Simulation summary

Sc-Rh-Ga compound ScRhGa$_5$ in P4/mmm, no. 123 by r2SCAN -> calculated band gap 0.0 eV
MnFeGe2 in P21 by r2SCAN -> largest atomic moment 2.97 μB, magnetisation 1.01 T, size of the spin polarisation at Fermi level 3 %, lead of parallel spins over the best other order 9 meV per magnetic atom
TlAsTe$_2$ in R$\bar{3}$m, no. 166 by r2SCAN+rVV10 -> formation energy -0.1 eV per atom
Rb$_2$AgFeCl$_6$ (rubidium silver iron chloride) in I4/m, no. 87, element: Fe by PBEsol+U+V (U and V by linear response) -> largest moment of an atom by PBEsol+U+V 3.94 μB
CeTh in P4/nmm by r2SCAN -> largest atomic moment 0.72 μB, magnetisation 0.00 T, size of the spin polarisation at Fermi level 0.0 %, lead of parallel spins over the best other order -31 meV per magnetic atom
ZrOs2Zn in Fm-3m by r2SCAN -> density 14.28 g/cm³, cohesive energy 5.86 eV/atom, states at Fermi level 1.15 per eV per atom
CsTl$_4$I$_5$ (cesium thallium iodide) in R$\bar{3}$m, no. 166 by PBE -> density 5.49 g/cm³, energy above competing phases 7 meV/atom, cohesive energy 2.38 eV/atom
Pd-Al compound PdAl in P2$_1$3, no. 198, compare: mixture by PBEsol against the same mixture -> energy in PBEsol above the mixture of its competing phases -97 meV per atom